Simulation summary

rev-vdW-DF2 predicts that an adsorbed N atom on the Nb(110) surface (1.6 N atoms per nm², energetically preferred site) has a N local vibrational mode (LVM) frequency, lowest of three, host frozen of 293 cm^-1, a N vibrational frequency (second highest of three modes, frozen lattice) of 431 cm^-1 and a frequency ν of the stiffest of the three localized N modes with the host held fixed of 687 cm^-1.

rev-vdW-DF2 gives subsurface N interstitial in tetragonal MoSi2(110), Mo/Si-terminated (nitrogen overlayer of 9.3 atoms/nm² (5 per cell), most loosely bound atom at its most stable interstitial site 2.15–4.3 Å deep, others left adsorbed) (remark: the layer reconstructs the surface, and other reconstructions may be lower) a N local vibrational mode (LVM) frequency, lowest of three, host frozen of 454 cm^-1, a N vibrational frequency (second highest of three modes, frozen lattice) of 559 cm^-1 and a frequency ν of the stiffest of the three localized N modes with the host held fixed of 686 cm^-1.